{"compound": "NH2 on fluorinated hexagonal-phase La2O3(0001) with F at a surface density of 15.0 nm⁻²", "system": "adsorbed without dissociation, 0.83/nm²", "method": "r2SCAN+rVV10", "remark": "one of several forms of this termination; the surface is metastable, as it has a lower form", "min. d(N–La), adsorbate N to surface La [angstrom]": 2.68, "largest adsorption-induced change in N-H bond length [angstrom]": -0.004}